DFT results

* lacunar spinel V4GaSe8 in F-43m, substitutional Fe impurity at the vanadium site (Fe_V), x_Fe = 25%: LDA DOS near E_F (about ±0.4 eV) 0.531 states/eV per atom, spin polarisation near the Fermi level -11.57 %, total spin moment m_s of the cell 2.21 μ_B, maximum local spin moment 0.608 μ_B
* InAu2Sb in Pm, neutral vacant Au site (Va_Au) (next to 2 Au, 4 In and 2 Sb), 32-atom host supercell: PBEsol DOS near E_F (about ±0.4 eV) 0.392 states/eV per atom
* WCoGe2Si2 in P4/mmm, neutral vacant Ge site (Va_Ge), 24-atom host supercell: r²SCAN DOS near E_F (about ±0.4 eV) 0.275 states/eV per atom
* W2Ru2Cu3Ni in Fmmm: r²SCAN DOS near E_F (about ±0.4 eV) 0.697 states/eV per atom, Hill shear modulus 69.15 GPa, VRH Young's modulus 190.1 GPa, formation energy referenced to the P4/mmm phases of WRuNi2 and WRuCu2 8.250 meV atom⁻¹, Poisson's ratio (Hill) 0.374, isotropic aggregate V_P 5.131 km s⁻¹